First-principles data

Compound  Method  Remark  Reaction energy (each species adsorbed separately) [eV]
surface step CH₂CH* + O* → C₂H₂* + OH* on the (0001) face of ruthenium  r2SCAN+rVV10//rev-vdW-DF2  not checked against measurements  0.22
dissociation of adsorbed NH₂N into adsorbed NH₂ and N on Rh(211)  r2SCAN+rVV10//rev-vdW-DF2  not checked against measurements; the slab's lower magnetic state isn't used  -1.87
Ti(CH₃NCH₂)* ⟶ Ti* + CH₃NCH₂* dissociation on the Al-terminated (110) facet of Al₃Ti  rev-vdW-DF2  this method puts whole depositions too far uphill  1.18
cyclo[CCCH₂CH₂CH(O)CH]_ad → CCH₂CH₂CH(O)CHC_ad on the (110) surface of W  RPBE//rev-vdW-DF2  not checked against measurements  -0.26